At the rev-vdW-DF2 level, an ordered monolayer of the phosphonic acid C2H7O3P (R-PO(OH)2 → RPO3H* + ½ H2, R = ethyl) on bare Ir(111) surface (remark: not checked against measurements; a thicker slab probably binds a little more strongly; a small difference, which magnifies errors) shows a reaction energy per added molecule (on going from 3.93 to 4.49 per nm², negative if favourable) of -0.9 eV and a reaction energy per added molecule (on going from 4.49 to 5.24 per nm², negative if favourable) of -1.1 eV.
According to harmonic transition-state theory on rev-vdW-DF2, the reaction Mo(N(CH3)2)4* → Mo(CH3NCH2)(N(CH3)2)3* + H* on Si-terminated Mo5Si3(110) (remark: this method missed its lab check on barriers) has a log10 of the forward rate constant in s⁻¹ (200 °C) of 4.1, a log10 of the forward rate constant in s⁻¹ (300 °C) of 5.7, a log10 of the forward rate constant in s⁻¹ (400 °C) of 6.8, a log10 of the backward rate constant in s⁻¹ (300 °C, per site at unit coverages) of 2.1 and a log10 of the reaction probability per collision from the gas (300 °C) of 0.0.
At the optB88-vdW//rev-vdW-DF2 level, the reaction Ru(CH2CHCHCH2)(PhEt)* → Ru(CH2CHCHCH)(PhEt)* + H* on Ru(10-15) precovered with 11.8 H per nm² (1.69 nm² cell, PhEt: ethylbenzene) (remark: the same calculation in rev-vdW-DF2 missed its lab check on clean surfaces' barriers; an adsorbate's ring lies on the surface, and has nearly left its metal; the barrier may be too low, as DFT didn't follow the whole path) shows an activation barrier from the adsorbed reactant of 0.72 eV.
According to r2SCAN on r2SCAN+rVV10 geometries, a surface Si atom (bonded to O and 2 C, and to O of the adsorbate; 1.4 Å below the adsorbate-free surface's top heavy atom) beside reacted HCHO (turned into C2H5O (with CH3 from the slab, on Si)) on α-cristobalite SiO2(101) surface with 2.4 OSi(CH3)3 and 2.4 OH groups per nm² (areal coverage of 0.61 per square nanometer) (remark: one of several forms of this termination; other products may be lower) has a Bader charge of Si (ground state) of 3.00 e and a Bader charge of Si (with the core hole, counting its charge) of 2.59 e.
According to r2SCAN meta-GGA, Si on Ge's site next to interstitial H in diamond-cubic Ge (Fd-3m) (in its lowest form at each charge) has a relaxation volume (charge +1, Fermi level at the valence band top) of 9.6 Å³, a relaxation volume (charge +1, Fermi level at the conduction band bottom) of 17.1 Å³, a slope of the formation energy with tensile biaxial strain in the (001) plane (charge +1, Fermi level at the valence band top) of -56 meV/%, a slope of the formation energy with tensile strain under uniaxial stress along [110] (charge +1, Fermi level at the valence band top, minimum over orientations) of -43 meV/% and a slope of the formation energy with tensile strain under uniaxial stress along [110] (charge +1, Fermi level at the valence band top, maximum over orientations) of -12 meV/%.
According to RPBE//r2SCAN+rVV10, the etch step *SnF2 + HCl(g) → *SnF2-Cl + H (on 1 O) (HCl splitting its H-Cl bond) on fluorinated rutile SnO2(110), with 4.7 terminal F and 4.7 bridging F per nm² (at a site with one Sn that starts bonded to O at 2.02, O at 2.02, O at 2.03, O at 2.03, F at 2.08 and F at 2.08 Å, 1.29 nm² cell) (remark: not checked against measurements; may be too low, as electrons may enter the slab's coarsely sampled conduction band; sensitive to the slab's thickness) has an adsorption energy before reaction (negative if bound) of 0.06 eV.
According to HSE06 ΔSCF on r2SCAN geometries, N on O's site next to Zr on Sc's site in cubic Sc2O3 (Ia-3) (charge -2, on the Sc site with 6 O at 2.08 to 2.16 Å, atom: Zr with 5 O at 2.08 to 2.38 Å and 1 N at 2.10 Å, part of the defect) (remark: such values missed their lab check, which had only other elements) has a core-level Zr 3d binding-energy shift (relative to Zr on Sc's site at charge +1) of -2.96 eV.
At the DD-PBE0 on HSE06 geometries level, the (V(O)–P(Si)) defect complex in zircon-type HfSiO4 (charge 0, spin 1/2, about Cs symmetry, nucleus: Hf with 7 O at 2.11 to 2.28 Å, 3.58 Å from the atom with the most spin) (remark: hardly checked against measurements for such a metal; this charge is never the stable one; the orbital term is left out, and may be large; the isotropic part lacks core polarization) shows an isotropic ¹⁷⁷Hf hyperfine coupling a of 77.2 MHz and an axial ¹⁷⁷Hf hyperfine coupling b (A∥ = a + 2b) of 7.36 MHz.
According to RPBE, Sb_4/F-TiN(111) (full F layer on the next N sites) (most favorable adsorption geometry found, cluster unreacted with the surface) (remark: the same calculation in r2SCAN+rVV10 missed its lab check; an idealized termination) has a binding energy per atom against free atoms (positive if bound) of 2.13 eV and an energy to split into adsorbed clusters of 2 and 2 atoms of 2.81 eV.
At the r2SCAN meta-GGA level, an O atom (bonded to 3 Ga; 2.62 Å from the defect) at an O vacancy holding one H (charge -1; as H on metal; the missing O was bonded to 1 In and 2 Ga; nearest metals In at 1.8 Å, Ga at 2.0 Å, Ga at 2.2 Å, Ga at 3.3 Å and Ga at 3.5 Å) in amorphous indium-gallium oxide (1:5 In:Ga) (remark: such values missed their lab check; a learned potential made the glass; metals trap two of the electrons, and in HSE06 such forms are almost never as stable as charge +1) shows a quadrupole coupling C_Q of ¹⁷O of 5.41 MHz and a field-gradient asymmetry η of 0.50.
At the optB88-vdW//rev-vdW-DF2 level, H2* → 2 H* on Al/Ir-terminated IrAl(110) with 11.7 H atoms per nm² preadsorbed (simulation cell of 1.02 nm² in the surface plane) (remark: the same calculation in rev-vdW-DF2 missed its lab check on clean surfaces' barriers; the clean surface's value is doubtful; it binds differently on the clean surface) shows an energy of the transition state less that on the clean surface, both relative to the gas of 0.93 eV.
At the r2SCAN+rVV10//rev-vdW-DF2 level, atomic W adsorbed on Si-terminated tetragonal WSi2(112) precovered with 12.1 Si per nm² (1.24 nm² cell) (remark: the same calculation in rev-vdW-DF2 missed its lab check on clean surfaces; the surface itself rearranges; the layer rearranges into a higher form than its reference, and a lower one may exist) shows a formation energy (against W(s)) of 0.03 eV and a change in adsorption energy from the clean surface (positive if weaker) of -1.50 eV.
According to HSE06 hybrid DFT, an O vacancy with added N near the interface of amorphous Al2O3 on amorphous InGaZnO4 (2.0 Å into the amorphous Al2O3 from interface 2) (remark: one site in one model; the passivant doesn't stay bonded at the defect; its depth differs with its charge; this method missed its lab check) has an isotropic N-14 hyperfine coupling of the atom with the most spin (charge state +4) of 42.1 MHz.
According to r2SCAN-D4//ωB97X-D3(BJ), the gas-phase insertion reaction of SiCl2 with RhH(CO)4 giving Rh(SiHCl2)(CO)4 (remark: the same calculation in ωB97M-V missed its lab check on transition metals' reaction enthalpies) has a reaction enthalpy at 298 K of -203.8 kJ/mol.
At the DFT-LDA level, perovskite BaTiO3 with 1 La for Ba and 1 Al for Ti in 8 formula units (one quasi-random cell, stress-free, space group R3m, pseudocubic axes a ≤ b ≤ c, single domain at 0 K and fixed strain) (remark: the same calculation in r2SCAN+rVV10 missed its lab check; the cell is polar, so this may be a frozen ferroelectric's response) shows a lowest principal static permittivity of 137, a middle principal static permittivity of 226 and a highest principal static permittivity of 226.
At the LAK on r2SCAN geometries level, an O atom (bonded to 3 Ga; 2.23 Å from the defect) at an O vacancy (charge +2; the missing O was bonded to 3 Ga; nearest metals Ga at 1.6 Å, Ga at 2.0 Å, Ga at 2.1 Å, Ga at 3.6 Å and Ga at 3.6 Å) in amorphous Ga2O3 (remark: such values missed their lab check; a learned potential made the glass; includes a lasting rearrangement of the glass) shows a quadrupole coupling C_Q of ¹⁷O of 6.02 MHz.
At the r2SCAN meta-GGA level, Ni(Ti) in antiferrodistortive TiSrO3 (spin state with total moment 1 μB for defect charge -1 and 2 μB for defect charge -2) (remark: one charge is never the lowest (negative U); depends on the cell's size; may include a distortion of the host itself; such barriers missed their lab check, and real ones can be far lower) shows a classical capture barrier from the configuration-coordinate curves (electron capture at charge -1) of 0.08 eV, a Marcus capture barrier (electron capture at charge -1) of 0.10 eV, a classical capture barrier from the configuration-coordinate curves (hole capture at charge -2) of 0.01 eV and a Marcus capture barrier (hole capture at charge -2) of 0.01 eV.
At the r2SCAN+rVV10 level, single Re atom on suspended single-layer 1T-TiS2 with one V_S in the top face (remark: not checked against measurements; a trap on the path costs more to leave) shows a barrier to pass through the sheet from where it lands (from above) of 0.56 eV and a barrier to pass through the sheet from where it lands (from below) of 1.13 eV.
According to HSE06 (partly with r2SCAN force constants) + T-matrix and Boltzmann transport, W(Al) in wurtzite AlN (P6_3mc, #186) (q = +2, S = 1/2, no electron-phonon scattering, defect density 1e20 cm⁻³, orientational average) (remark: the same calculation in r2SCAN missed its lab check on dopants that give free carriers; the defect's scattering is probably a little low; leaves out scattering by the defect's spin or reorientation; from a small supercell, whose images affect the defect strongly; the force constants are rough) has a lattice thermal conductivity at 200 K of 110 W/(m K), a lattice thermal conductivity at 400 K of 77.6 W/(m K) and a lattice thermal conductivity at 600 K of 60.1 W/(m K).
At the HISS level, a Si vacancy near the interface of SiO2 on the polar faces of 4H-SiC (model 3) (5.8 Å into the 4H-SiC from interface 1, the Si face, (0001), of 4H-SiC against SiO2, at a site bonded to 4 C) (remark: one site in one model; the defect moves or rebonds away from this site; includes a wider rearrangement of the stack; the same calculation in HSE06 missed its lab check) shows an effective correlation energy U (charge +1) of 0.86 eV and an effective correlation energy U (charge 0) of -0.06 eV.
According to r2SCAN meta-GGA, P migration by the interstitial mechanism in Ta2N (P-31m) (at rest P takes a site of N and pushes that atom out, at the highest saddle for diffusion in three dimensions, P next to 6 Ta and 1 N, host N displaced off the lattice sites) has a vibrational energy ħω of P in the fixed host (lowest of three modes) of 59 meV, a vibrational energy ħω of P in the fixed host (middle of three modes) of 62 meV and a vibrational energy ħω of P in the fixed host (highest of three modes) of 62 meV.
According to HSE06 hybrid DFT, Ag(Y) in YAG (Al5Y3O12) (Ia-3d, #230) has a distance from the Ag atom to its nearest neighbour, O (charge +2) of 2.15 Å, a displacement of the Ag atom from the lattice site (charge +2) of 0.38 Å, a distance from the Ag atom to its nearest neighbour, O (charge +1) of 2.23 Å, a displacement of the Ag atom from the lattice site (charge +1) of 0.23 Å, a distance from the Ag atom to its nearest neighbour, O (charge 0) of 2.03 Å and a displacement of the Ag atom from the lattice site (charge 0) of 0.25 Å.
According to r2SCAN+rVV10, GaN (wurtzite), Sr content 8.33% and Hf content 8.33% of cation sites (zero pressure, single Ga40Sr4Hf4N48 SQS realization, lowest switching path found with all atoms free to move independently, 48 f.u.) has a volume per cation site (at the transition state) of 24.77 Å³, a c/a ratio (at the transition state) of 1.603 and a computed band gap (at the transition state) of 1.43 eV.
At the r2SCAN meta-GGA level, interstitial C near the interface of amorphous HfO2 on amorphous InGaZn4O7 (0.4 Å into the amorphous HfO2 from interface 2, bonded to 3 O at charge +4, bonded to 2 O + 1 Zn at charge +2) (remark: one site in one model; shallow levels aren't counted; its depth differs with its charge) shows a stable charge across the gap of amorphous InGaZn4O7 of 4 e.